DFT (PBE) gives Al3 Ga1 Sc2 Si4 Ta2 [C2, no. 5] ((001) biaxial strain, ε = -3%) a density of states within about 0.4 eV of the Fermi level of 0.649 states/eV per atom, an energy relative to the unstrained cell of 25.59 meV/atom and a mean in-plane stress, positive in tension of -8.616 GPa.